DFT results

| crystal | system | theory | remark | result |
|---|---|---|---|---|
| amine-functionalized monoclinic HfO2(001) bearing 3.8 bridging NH2 and 3.8 bridging OH groups per square nanometer | reaction O-H* + Ru(tmm)(CO)3 → O-Ru(CO)3(tmm·H)* (Ru(tmm)(CO)3 = tricarbonyl(trimethylenemethane)ruthenium), slab cell with a surface area of 1.06 nm² | r2SCAN+rVV10 | not checked against measurements; the slab has a lower form | energy change of reaction from isolated reactants to adsorbed products -0.63 eV |
| clean (110) surface of molybdenum | reaction MoCl5 → MoCl4* + Cl* at a full inhibitor layer of pinacolborane (bound by HBpin → BC6H12O2* + ½ H2; 2.6 per nm²), less one molecule per cell,, slab cell with a surface area of 1.54 nm² | rev-vdW-DF2//r2SCAN+rVV10 | not checked against measurements; other bonds change too | energy change of reaction from isolated reactants to adsorbed products -7.34 eV |
| bare Cu(110) | reaction RuO4 → RuO3* + O*, 1.08 nm² cell | optB88-vdW//r2SCAN+rVV10 | not checked against measurements | reaction energy with the products still adsorbed and the surface annealed, referenced to the separated reactants -3.79 eV |
| clean (0001) surface of ruthenium | reaction HfCp2Me2 → Hf(C5H5)Me2* + C5H5* (HfCp2Me2 = bis(cyclopentadienyl)dimethylhafnium) at a full inhibitor layer of bis(dimethylamino)dimethylsilane (bound by SiMe2(NMe2)2 → SiC6H17N2* + ½ H2; 1.9 per nm²), less one molecule per cell,, slab cell with a surface area of 1.57 nm² | r2SCAN+rVV10 | not checked against measurements; a product has no bond to the surface, and might desorb | energy change of reaction from isolated reactants to adsorbed products -0.54 eV |
| amorphous Si2N2O substrate exposing 1.7 NH2, 3.4 OH and 3.4 NH sites per square nanometer | reaction N-H* + Hf(OtBu)4 → N-Hf(OtBu)3* + tBuOH (Hf(OtBu)4 = tetrakis(tert-butoxo)hafnium), slab cell with a surface area of 1.18 nm² | rev-vdW-DF2//r2SCAN+rVV10 | not checked against measurements; its edge-sharing tetrahedra may be unusually reactive; one patch of a glass that a learned potential made; the slab has a lower form | energy change of reaction from isolated reactants to adsorbed products -0.78 eV; net reaction energy with reactants and products at infinite separation 0.03 eV; reaction energy from the separated reactants to the separated products, with the surface annealed -0.11 eV; desorption energy E_des of the gas-phase product 0.81 eV |
| wurtzite CoO(0001) with 5.7 bridging OH per nm² (a model of native cobalt oxide) | reaction Ru(tmm)(CO)3 → C7H5O3Ru* + H* (by C-H scission, and then H2O leaves to the gas; Ru(tmm)(CO)3 = tricarbonyl(trimethylenemethane)ruthenium) at a full inhibitor layer of butylphosphonic acid (bound by BuPO3H2 → PC4H10O3* + H*; 2.8 per nm²), less one molecule per cell,, slab cell with a surface area of 1.40 nm² | rev-vdW-DF2//r2SCAN+rVV10 | not checked against measurements; this method nearly closes the oxide's gap | energy change of reaction from isolated reactants to adsorbed products 0.35 eV; net reaction energy with reactants and products at infinite separation 1.00 eV |
| W(110), with half a layer of O in threefold hollows (2×1) | reaction MoO2Cl2 → MoO2Cl* + Cl* at a full inhibitor layer of (dimethylamino)trimethylsilane (bound by SiMe3(NMe2) → SiC3H9* + C2H6N*; 1.2 per nm²), less one molecule per cell,, 1.70 nm² cell | r2SCAN+rVV10 | not checked against measurements | energy change of reaction from isolated reactants to adsorbed products -2.72 eV |
| Si(110), with one H on each top Si atom | reaction Si-H* + HfCp(NMe2)3 → Si-Hf(NMe2)3* + CpH (HfCp(NMe2)3 = (cyclopentadienyl)tris(dimethylamido)hafnium), 1.25 nm² cell | r2SCAN+rVV10 | not checked against measurements | net reaction energy with reactants and products at infinite separation 0.85 eV |
| clean (100) surface of TiN | reaction Co(CO)3(NO) → Co(CO)3* + NO*, slab cell with a surface area of 1.16 nm² | optB88-vdW//r2SCAN+rVV10 | not checked against measurements | reaction energy with the products still adsorbed and the surface annealed, referenced to the separated reactants -2.57 eV |
| OH-terminated disordered RuO2 layer on Ru(0001) at 3.8 OH/nm², modelling native ruthenium oxide | reaction O-H* + Ru(EtCp)2 → O-Ru(EtCp)* + EtCpH (Ru(EtCp)2 = bis(ethylcyclopentadienyl)ruthenium) at a full inhibitor layer of butanethiol (bound by BuSH + OH* → C4H9S* + H2O; 3.8 per nm²), less one molecule per cell,, slab cell with a surface area of 1.57 nm² | rev-vdW-DF2//r2SCAN+rVV10 | not checked against measurements; its electronic state is in doubt; one patch of a glass that a learned potential made; the reference layer relaxed to a lower form | energy change of reaction from isolated reactants to adsorbed products 1.66 eV; net reaction energy with reactants and products at infinite separation 1.73 eV |
| amorphous Al2O3 with 7.2 OH/nm² | reaction [C6H5O3P]H* + MoCl5 → [C6H5O3P]MoCl4* + HCl at a full inhibitor layer of phenylphosphonic acid (bound by PhPO3H2 + OH* → PC6H6O3* + H2O; 3.6 per nm²), less one molecule per cell,, slab cell with a surface area of 1.11 nm² | rev-vdW-DF2//r2SCAN+rVV10 | not checked against measurements; one patch of a glass that a learned potential made; the reference layer relaxed to a lower form; the slab has a lower form | net reaction energy with reactants and products at infinite separation 0.03 eV |
| amorphous SiO2 with 4.1 OH/nm² | reaction Mo(MeCp)(CO)2(NO) → Mo(MeCp)(CO)(NO)* + CO (Mo(MeCp)(CO)2(NO) = dicarbonyl(methylcyclopentadienyl)(nitrosyl)molybdenum) at a full inhibitor layer of acetic acid (bound by AcOH + OH* → C2H3O2* + H2O; 3.4 per nm²), slab cell with a surface area of 1.45 nm² | ωB97M-V//r2SCAN+rVV10 | not checked against measurements; one patch of a glass that a learned potential made; the slab has a lower form | energy change of reaction from isolated reactants to adsorbed products 0.46 eV |
| hexagonal-phase La2O3(0001) hydroxylated to 10.0 OH groups/nm² | reaction O-H* + Ru(EtCp)2 → O-Ru(EtCp)* + EtCpH (Ru(EtCp)2 = bis(ethylcyclopentadienyl)ruthenium) at a full inhibitor layer of aniline (bound by aniline + OH* → C6H6N* + H2O; 3.3 per nm²), less one molecule per cell,, slab cell with a surface area of 1.20 nm² | rev-vdW-DF2//r2SCAN+rVV10 | not checked against measurements; other bonds change too; the slab has a lower form; the surface has many forms, and lower ones may exist | energy change of reaction from isolated reactants to adsorbed products 1.60 eV; net reaction energy with reactants and products at infinite separation 1.84 eV |
| clean (0001) surface of cobalt | reaction Ru(EtCp)2 → C14H17Ru* + H* (by C-H scission; Ru(EtCp)2 = bis(ethylcyclopentadienyl)ruthenium) at a full inhibitor layer of trimethoxy(propyl)silane (bound by Si(nPr)(OMe)3 → SiC6H15O3* + ½ H2; 1.4 per nm²), slab cell with a surface area of 1.47 nm² | rev-vdW-DF2//r2SCAN+rVV10 | not checked against measurements; the inhibitors move aside, over an unknown barrier | energy change of reaction from isolated reactants to adsorbed products -0.45 eV |
| clean (001) surface of C54-TiSi2 | reaction Mo(PhEt)2 → C16H19Mo* + H* (by C-H scission; Mo(PhEt)2 = bis(ethylbenzene)molybdenum), slab cell with a surface area of 1.57 nm² | RPBE//r2SCAN+rVV10 | not checked against measurements; a structure isn't fully relaxed; the slab has a lower form | energy change of reaction from isolated reactants to adsorbed products -0.61 eV |
| clean WC(0001) (W-terminated) | reaction Mo(CO)6 → Mo(CO)5* + CO*, slab cell with a surface area of 0.88 nm² | optB88-vdW//r2SCAN+rVV10 | not checked against measurements | reaction energy with the products still adsorbed and the surface annealed, referenced to the separated reactants -5.08 eV |